Compound; Symmetry; System; Theory; Remark; E_rel (q = +2, from the q = +1 geometry) [eV]; Huang–Rhys factor S for relaxation in charge state +2 from the geometry of charge state +1; Effective mode energy in charge state +2, one-dimensional +2/+1 configuration coordinate [meV]; E_rel (q = +1, from the q = +2 geometry) [eV]; Huang–Rhys factor S for relaxation in charge state +1 from the geometry of charge state +2; Effective mode energy in charge state +1, one-dimensional +2/+1 configuration coordinate [meV]
monoclinic hafnium dioxide; P21/c, monoclinic; vacancy–hydrogen defect pair (Vac_{O}–H_{i}), O site with Hf coordination number 3 and average bond distance 2.08 Å, supercell moment 1 μB for charge +2, 0 μB for charge +1, metastable atomic arrangement for charge +2; HISS; "one charge is never the lowest (negative U); the pair isn't bound at some charges; such values missed their lab check"; 0.98; 30; 27; 1.45; 44; 29